Simulation summary

LaPdIn2 (space group Cmcm), r2SCAN structure, axes a < c < b | LAK | ballistic-limit conductance per cross-sectional area, current crossing the (001) plane 0.408 ×10¹⁵ S/m² | ballistic-limit conductance per cross-sectional area, current crossing the (100) plane 0.390 ×10¹⁵ S/m² | ballistic-limit conductance per cross-sectional area, current crossing the (010) plane 0.404 ×10¹⁵ S/m² | ballistic-limit conductance per cross-sectional area, current crossing the (110) plane 0.410 ×10¹⁵ S/m² | ballistic-limit conductance per cross-sectional area, current crossing the (101) plane 0.410 ×10¹⁵ S/m² | ballistic-limit conductance per cross-sectional area, current crossing the (011) plane 0.429 ×10¹⁵ S/m²
HfRuSi (space group P-62m), r2SCAN structure | DFT-r2SCAN | ballistic-limit conductance per cross-sectional area, current crossing the (0001) plane 0.812 ×10¹⁵ S/m² | ballistic-limit conductance per cross-sectional area, current crossing the (10-10) plane 0.218 ×10¹⁵ S/m² | ballistic-limit conductance per cross-sectional area, current crossing the (11-20) plane 0.215 ×10¹⁵ S/m² | ballistic-limit conductance per cross-sectional area, current crossing the (10-11) plane 0.709 ×10¹⁵ S/m²
SrPd2Bi2 (space group P4/nmm), r2SCAN structure | r2SCAN+SOC (remark: without dispersion, so weakly bound layers or chains may lie too far apart) | ballistic-limit conductance per cross-sectional area, current crossing the (001) plane 0.188 ×10¹⁵ S/m² | ballistic-limit conductance per cross-sectional area, current crossing the (100) plane 0.393 ×10¹⁵ S/m² | ballistic-limit conductance per cross-sectional area, current crossing the (110) plane 0.381 ×10¹⁵ S/m² | ballistic-limit conductance per cross-sectional area, current crossing the (101) plane 0.376 ×10¹⁵ S/m² | ballistic-limit conductance per cross-sectional area, current crossing the (111) plane 0.370 ×10¹⁵ S/m²
Li2PtSb (space group F-43m), r2SCAN structure | DFT-r2SCAN | ballistic-limit conductance per cross-sectional area, current crossing the (001) plane 0.631 ×10¹⁵ S/m² | ballistic-limit conductance per cross-sectional area, current crossing the (110) plane 0.638 ×10¹⁵ S/m² | ballistic-limit conductance per cross-sectional area, current crossing the (111) plane 0.662 ×10¹⁵ S/m²
ZrBi2 (space group Pnnm), r2SCAN structure, axes c < a < b | DFT-PBEsol (remark: without dispersion, so weakly bound layers or chains may lie too far apart) | ballistic-limit conductance per cross-sectional area, current crossing the (001) plane 0.106 ×10¹⁵ S/m² | ballistic-limit conductance per cross-sectional area, current crossing the (100) plane 0.0701 ×10¹⁵ S/m² | ballistic-limit conductance per cross-sectional area, current crossing the (010) plane 0.120 ×10¹⁵ S/m² | ballistic-limit conductance per cross-sectional area, current crossing the (110) plane 0.0878 ×10¹⁵ S/m² | ballistic-limit conductance per cross-sectional area, current crossing the (101) plane 0.102 ×10¹⁵ S/m² | ballistic-limit conductance per cross-sectional area, current crossing the (011) plane 0.107 ×10¹⁵ S/m²
YPdSi (space group Pmmn), r2SCAN structure, axes a < c < b | LAK | ballistic-limit conductance per cross-sectional area, current crossing the (111) plane 0.336 ×10¹⁵ S/m²
Ni2NbSn (space group Fm-3m), r2SCAN structure | LAK (remark: the lattice has imaginary phonons at 295 K in one or more functionals) | ballistic-limit conductance per cross-sectional area, current crossing the (001) plane 0.599 ×10¹⁵ S/m² | ballistic-limit conductance per cross-sectional area, current crossing the (110) plane 0.604 ×10¹⁵ S/m² | ballistic-limit conductance per cross-sectional area, current crossing the (111) plane 0.634 ×10¹⁵ S/m²
LuAlB4 (space group Pbam), r2SCAN structure, axes c < a < b | DFT-r2SCAN | ballistic-limit conductance per cross-sectional area, current crossing the (001) plane 0.462 ×10¹⁵ S/m² | ballistic-limit conductance per cross-sectional area, current crossing the (100) plane 0.262 ×10¹⁵ S/m² | ballistic-limit conductance per cross-sectional area, current crossing the (010) plane 0.259 ×10¹⁵ S/m² | ballistic-limit conductance per cross-sectional area, current crossing the (110) plane 0.261 ×10¹⁵ S/m² | ballistic-limit conductance per cross-sectional area, current crossing the (101) plane 0.420 ×10¹⁵ S/m² | ballistic-limit conductance per cross-sectional area, current crossing the (011) plane 0.447 ×10¹⁵ S/m²
TiAl3-type HfGa3 | DFT-r2SCAN (remark: not checked against measurements) | ballistic-limit conductance per cross-sectional area, current crossing the (001) plane 0.463 ×10¹⁵ S/m² | ballistic-limit conductance per cross-sectional area, current crossing the (100) plane 0.526 ×10¹⁵ S/m² | ballistic-limit conductance per cross-sectional area, current crossing the (110) plane 0.480 ×10¹⁵ S/m² | ballistic-limit conductance per cross-sectional area, current crossing the (101) plane 0.525 ×10¹⁵ S/m² | ballistic-limit conductance per cross-sectional area, current crossing the (111) plane 0.484 ×10¹⁵ S/m² | orientation-averaged ballistic conductance per unit area 0.499 ×10¹⁵ S/m²
MoNi4 (space group I4/m), r2SCAN structure | r2SCAN+SOC | ballistic-limit conductance per cross-sectional area, current crossing the (001) plane 0.780 ×10¹⁵ S/m² | ballistic-limit conductance per cross-sectional area, current crossing the (100) plane 0.639 ×10¹⁵ S/m² | ballistic-limit conductance per cross-sectional area, current crossing the (110) plane 0.640 ×10¹⁵ S/m² | ballistic-limit conductance per cross-sectional area, current crossing the (101) plane 0.743 ×10¹⁵ S/m² | ballistic-limit conductance per cross-sectional area, current crossing the (111) plane 0.719 ×10¹⁵ S/m²
LiCu2Sn (space group P63/mmc), r2SCAN structure | LAK | ballistic-limit conductance per cross-sectional area, current crossing the (0001) plane 0.605 ×10¹⁵ S/m² | ballistic-limit conductance per cross-sectional area, current crossing the (10-10) plane 0.536 ×10¹⁵ S/m² | ballistic-limit conductance per cross-sectional area, current crossing the (11-20) plane 0.535 ×10¹⁵ S/m² | ballistic-limit conductance per cross-sectional area, current crossing the (10-11) plane 0.556 ×10¹⁵ S/m²
B2 MgAu | DFT-PBEsol (remark: not checked against measurements) | ballistic-limit conductance per cross-sectional area, current crossing the (001) plane 0.830 ×10¹⁵ S/m² | ballistic-limit conductance per cross-sectional area, current crossing the (110) plane 0.861 ×10¹⁵ S/m² | ballistic-limit conductance per cross-sectional area, current crossing the (111) plane 0.906 ×10¹⁵ S/m² | orientation-averaged ballistic conductance per unit area 0.863 ×10¹⁵ S/m²
LaGaBi2 (space group P6/mmm), r2SCAN structure | DFT-HSE06 (remark: without dispersion, so weakly bound layers or chains may lie too far apart) | ballistic-limit conductance per cross-sectional area, current crossing the (0001) plane 0.322 ×10¹⁵ S/m² | ballistic-limit conductance per cross-sectional area, current crossing the (10-10) plane 0.173 ×10¹⁵ S/m² | ballistic-limit conductance per cross-sectional area, current crossing the (11-20) plane 0.172 ×10¹⁵ S/m² | ballistic-limit conductance per cross-sectional area, current crossing the (10-11) plane 0.307 ×10¹⁵ S/m²
SrMg2Pd (space group Cmcm), r2SCAN structure, axes a < c < b | DFT-r2SCAN | ballistic-limit conductance per cross-sectional area, current crossing the (111) plane 0.501 ×10¹⁵ S/m²
YCoAl2 (space group Cmcm), r2SCAN structure, axes a < c < b | DFT-HSE06 | ballistic-limit conductance per cross-sectional area, current crossing the (001) plane 0.554 ×10¹⁵ S/m² | ballistic-limit conductance per cross-sectional area, current crossing the (100) plane 0.622 ×10¹⁵ S/m² | ballistic-limit conductance per cross-sectional area, current crossing the (010) plane 0.420 ×10¹⁵ S/m² | ballistic-limit conductance per cross-sectional area, current crossing the (110) plane 0.612 ×10¹⁵ S/m² | ballistic-limit conductance per cross-sectional area, current crossing the (101) plane 0.614 ×10¹⁵ S/m² | ballistic-limit conductance per cross-sectional area, current crossing the (011) plane 0.544 ×10¹⁵ S/m²
zirconium carbosulfide MAX phase, r2SCAN structure | DFT-PBEsol | ballistic-limit conductance per cross-sectional area, current crossing the (0001) plane 0.178 ×10¹⁵ S/m² | ballistic-limit conductance per cross-sectional area, current crossing the (10-10) plane 0.278 ×10¹⁵ S/m² | ballistic-limit conductance per cross-sectional area, current crossing the (11-20) plane 0.276 ×10¹⁵ S/m² | ballistic-limit conductance per cross-sectional area, current crossing the (10-11) plane 0.276 ×10¹⁵ S/m²
YRh3C (space group Pm-3m), r2SCAN structure | DFT-r2SCAN | ballistic-limit conductance per cross-sectional area, current crossing the (001) plane 0.112 ×10¹⁵ S/m² | ballistic-limit conductance per cross-sectional area, current crossing the (110) plane 0.0983 ×10¹⁵ S/m² | ballistic-limit conductance per cross-sectional area, current crossing the (111) plane 0.0989 ×10¹⁵ S/m²
Fe2P-type palladium silicide | LAK (remark: not checked against measurements) | ballistic-limit conductance per cross-sectional area, current crossing the (0001) plane 0.486 ×10¹⁵ S/m² | ballistic-limit conductance per cross-sectional area, current crossing the (10-10) plane 0.368 ×10¹⁵ S/m² | ballistic-limit conductance per cross-sectional area, current crossing the (11-20) plane 0.377 ×10¹⁵ S/m² | ballistic-limit conductance per cross-sectional area, current crossing the (10-11) plane 0.448 ×10¹⁵ S/m² | orientation-averaged ballistic conductance per unit area 0.409 ×10¹⁵ S/m²
ScPtGe (space group Pnma), r2SCAN structure, axes b < a < c | r2SCAN+SOC | ballistic-limit conductance per cross-sectional area, current crossing the (001) plane 0.261 ×10¹⁵ S/m² | ballistic-limit conductance per cross-sectional area, current crossing the (100) plane 0.336 ×10¹⁵ S/m² | ballistic-limit conductance per cross-sectional area, current crossing the (010) plane 0.547 ×10¹⁵ S/m² | ballistic-limit conductance per cross-sectional area, current crossing the (110) plane 0.485 ×10¹⁵ S/m² | ballistic-limit conductance per cross-sectional area, current crossing the (101) plane 0.316 ×10¹⁵ S/m² | ballistic-limit conductance per cross-sectional area, current crossing the (011) plane 0.495 ×10¹⁵ S/m²
NbRh (space group P2/m) | DFT-r2SCAN (remark: not checked against measurements; the lattice has imaginary phonons at 295 K in one or more functionals) | ballistic-limit conductance per cross-sectional area, current crossing the (111) plane 1.03 ×10¹⁵ S/m² | orientation-averaged ballistic conductance per unit area 0.965 ×10¹⁵ S/m²
LaAg2 (space group Imma), r2SCAN structure, axes a < b < c | DFT-HSE06 | ballistic-limit conductance per cross-sectional area, current crossing the (001) plane 0.463 ×10¹⁵ S/m² | ballistic-limit conductance per cross-sectional area, current crossing the (100) plane 0.525 ×10¹⁵ S/m² | ballistic-limit conductance per cross-sectional area, current crossing the (010) plane 0.417 ×10¹⁵ S/m² | ballistic-limit conductance per cross-sectional area, current crossing the (110) plane 0.514 ×10¹⁵ S/m² | ballistic-limit conductance per cross-sectional area, current crossing the (101) plane 0.516 ×10¹⁵ S/m² | ballistic-limit conductance per cross-sectional area, current crossing the (011) plane 0.460 ×10¹⁵ S/m²
anti-CdI2-type dititanium oxide, r2SCAN structure | DFT-PBEsol | ballistic-limit conductance per cross-sectional area, current crossing the (0001) plane 0.598 ×10¹⁵ S/m² | ballistic-limit conductance per cross-sectional area, current crossing the (10-10) plane 0.396 ×10¹⁵ S/m² | ballistic-limit conductance per cross-sectional area, current crossing the (11-20) plane 0.385 ×10¹⁵ S/m² | ballistic-limit conductance per cross-sectional area, current crossing the (10-11) plane 0.433 ×10¹⁵ S/m²
NbOsTe4 (space group Pmn21), r2SCAN structure, axes a < b < c | LAK (remark: without dispersion, so weakly bound layers or chains may lie too far apart) | ballistic-limit conductance per cross-sectional area, current crossing the (111) plane 0.192 ×10¹⁵ S/m²
BaCuSn2 (space group Cmcm), r2SCAN structure, axes c < a < b | DFT-HSE06 | ballistic-limit conductance per cross-sectional area, current crossing the (111) plane 0.424 ×10¹⁵ S/m²
Ca3Ga5 (space group Cmcm), r2SCAN structure, axes a < b < c | DFT-r2SCAN | ballistic-limit conductance per cross-sectional area, current crossing the (111) plane 0.309 ×10¹⁵ S/m²
NbIrSi (space group Pnma), r2SCAN structure, axes b < a < c | DFT-PBEsol | ballistic-limit conductance per cross-sectional area, current crossing the (111) plane 0.181 ×10¹⁵ S/m²
TiRuSi (space group Pnma), r2SCAN structure, axes b < a < c | DFT-PBEsol | ballistic-limit conductance per cross-sectional area, current crossing the (001) plane 0.151 ×10¹⁵ S/m² | ballistic-limit conductance per cross-sectional area, current crossing the (100) plane 0.125 ×10¹⁵ S/m² | ballistic-limit conductance per cross-sectional area, current crossing the (010) plane 0.154 ×10¹⁵ S/m² | ballistic-limit conductance per cross-sectional area, current crossing the (110) plane 0.145 ×10¹⁵ S/m² | ballistic-limit conductance per cross-sectional area, current crossing the (101) plane 0.141 ×10¹⁵ S/m² | ballistic-limit conductance per cross-sectional area, current crossing the (011) plane 0.159 ×10¹⁵ S/m²
YNiAl (space group P-62m), r2SCAN structure | r2SCAN+SOC | ballistic-limit conductance per cross-sectional area, current crossing the (0001) plane 0.772 ×10¹⁵ S/m² | ballistic-limit conductance per cross-sectional area, current crossing the (10-10) plane 0.444 ×10¹⁵ S/m² | ballistic-limit conductance per cross-sectional area, current crossing the (11-20) plane 0.450 ×10¹⁵ S/m² | ballistic-limit conductance per cross-sectional area, current crossing the (10-11) plane 0.732 ×10¹⁵ S/m²
C15 ZrMo2 | DFT-r2SCAN (remark: not checked against measurements) | ballistic-limit conductance per cross-sectional area, current crossing the (001) plane 0.621 ×10¹⁵ S/m² | ballistic-limit conductance per cross-sectional area, current crossing the (110) plane 0.627 ×10¹⁵ S/m² | ballistic-limit conductance per cross-sectional area, current crossing the (111) plane 0.610 ×10¹⁵ S/m² | orientation-averaged ballistic conductance per unit area 0.624 ×10¹⁵ S/m²
CaCu5-type SrPt5, r2SCAN structure | DFT-HSE06 | ballistic-limit conductance per cross-sectional area, current crossing the (0001) plane 0.677 ×10¹⁵ S/m² | ballistic-limit conductance per cross-sectional area, current crossing the (10-10) plane 0.481 ×10¹⁵ S/m² | ballistic-limit conductance per cross-sectional area, current crossing the (11-20) plane 0.492 ×10¹⁵ S/m² | ballistic-limit conductance per cross-sectional area, current crossing the (10-11) plane 0.658 ×10¹⁵ S/m²
Hf3Ni4Ge4 (space group Immm), r2SCAN structure, axes a < b < c | LAK | ballistic-limit conductance per cross-sectional area, current crossing the (111) plane 0.217 ×10¹⁵ S/m²
zirconium diarsenide (space group Pnma), r2SCAN structure, axes b < a < c | r2SCAN+SOC | ballistic-limit conductance per cross-sectional area, current crossing the (001) plane 0.0575 ×10¹⁵ S/m² | ballistic-limit conductance per cross-sectional area, current crossing the (100) plane 0.129 ×10¹⁵ S/m² | ballistic-limit conductance per cross-sectional area, current crossing the (010) plane 0.0968 ×10¹⁵ S/m² | ballistic-limit conductance per cross-sectional area, current crossing the (110) plane 0.110 ×10¹⁵ S/m² | ballistic-limit conductance per cross-sectional area, current crossing the (101) plane 0.112 ×10¹⁵ S/m² | ballistic-limit conductance per cross-sectional area, current crossing the (011) plane 0.0941 ×10¹⁵ S/m²